Calculated properties

PdCu2 (C2/m), +2.4% uniaxial strain along [100]
functional: HSE06
calculated band gap: 0.0 eV

InAl₄P₃As₂ (Imm2)
functional: DD-r2SCANH
calculated band gap: 2.5 eV

trigonal Se, (10-10)-plane biaxial strain: -2.25%, cell clamped out of plane
functional: LDA
calculated band gap: 1.1 eV
experimental value: unstrained Se (P3121): band gap = 1.8 eV (0 K)

Ca2CN2Cl2 (C2/m)
functional: HSE06
calculated band gap: 6.0 eV